DFT results

r2SCAN+rVV10 run on short-circuited W(110)/Hf₀.₅Zr₀.₅O₂(001)/W(110) capacitor with a polar Pca2_1 film, 8 cation planes thick, ordered alloy, bcc W strained to the oxide's in-plane lattice, abrupt single-domain model, P relative to fluorite (cubic), top W electrode with its interface plane replaced by Pt, P away from the top interface (remark: not checked against measurements; an electrode reconstructed) finished: out-of-plane polarization change ΔPz from cubic fluorite to the film-center structure at zero field = 52.8 μC/cm2, electric flux density D at mid-thickness of the film = 52.3 μC/cm2, perpendicular strain ε⊥ at the centre of the film, measured from bulk with the same in-plane lattice = -0.1 %
r2SCAN+rVV10 run on a shorted capacitor of tetragonal (P4mm) PbTiO3 (001) between Co-ended CoAl(001) electrodes, 16 cation planes thick, ending in TiO2 below and PbO above, CsCl-type CoAl strained to fit the film, abrupt single-domain model, polarized away from the top interface (remark: not checked against measurements; carriers spilled into the film in r2SCAN+rVV10, so barriers and fields reflect a pinned band edge, not the interface) finished: zero-field out-of-plane polarisation of the structure at the centre of the film = 77.7 μC/cm2
r2SCAN+rVV10 run on short-circuited Ru(0001)/Hf₀.₅Zr₀.₅O₂(111)/Ru(0001) capacitor with a polar Pca2_1 film, 6 cation planes thick, ordered alloy, hcp Ru strained to fit the film, abrupt single-domain model, polarization counted from cubic fluorite, with Hf in place of all the outermost cations at its top interface, polarized toward the top interface (remark: not checked against measurements) finished: out-of-plane polarization change ΔPz from cubic fluorite to the film-center structure at zero field = 33.7 μC/cm2, electric flux density D at mid-thickness of the film = 34.0 μC/cm2, perpendicular strain ε⊥ at the centre of the film, measured from bulk with the same in-plane lattice = 0.1 %, bulk ⟨Δz⟩ (mean out-of-plane polar cation–anion offset) = 0.17 angstrom